Computed values

- Cs1 Ge1 H3 (R3m): LDA calculated bandgap energy 1.28 eV
- Al1 Mn1 Ni1 Ru1 (F-43m), under uniaxial strain of +2.25% in the [001] direction, other dimensions fixed: PBEsol+DMFT calculated bandgap energy 0.00 eV